DFT results

HSE06 ΔSCF on r2SCAN+rVV10 geometries run on hydroxylated wurtzite ZnO(0001) surface with 5.6 OH per nm² in bridge sites, surface Zn atom (bonded to 3 O, and to N of the adsorbate; 1.1 Å below the adsorbate-free surface's top heavy atom) beside the adsorbed product of the step O-H* + Hf(NMe2)4 → O-Hf(NMe2)3* + HNMe2, coverage 0.92 per nm² (remark: its lab check passed, but had no case like this; the slab has an unscreened polarization field; the slab's own field lowers the top's lines by roughly 0.2 eV against the substrate's; its calibration, in a metal, may not carry over; the product may have lower forms) finished: binding energy E_b of the zinc 2p3/2 level with respect to the vacuum level of the surface without adsorbates (calibrated to one measured line) = 1024.28 eV
HSE06 ΔSCF on r2SCAN+rVV10 geometries run on bare amorphous InGaZnO4, surface Zn atom (bonded to 3 O, and to O of the adsorbate; 0.7 Å below the adsorbate-free surface's top heavy atom; one of 3 alike) beside reacted Si(OEt)4 (split into C6H15O3Si (on O and Zn) and C2H5O (on Zn)), coverage 0.86 per nm² (remark: its lab check passed, but had no case like this; one small patch, and a learned potential made the glass; its calibration, in a metal, may not carry over; other products may be lower) finished: binding energy E_b of the zinc 2p3/2 level with respect to the vacuum level of the surface without adsorbates (calibrated to one measured line) = 1027.76 eV
r2SCAN ΔSCF on r2SCAN+rVV10 geometries run on silanol-terminated SiO₂ (α-cristobalite, (101) face) with 4.9 single ≡Si–OH sites per nm², Zn atom (bonded to 2 Cl, and to 2 O of the surface) of intact adsorbed ZnCl2, coverage 0.61 per nm² (remark: its lab check passed, but had no case like this; its calibration, in a metal, may not carry over) finished: binding energy E_b of the zinc 2p3/2 level with respect to the vacuum level of the surface without adsorbates (calibrated to one measured line) = 1028.31 eV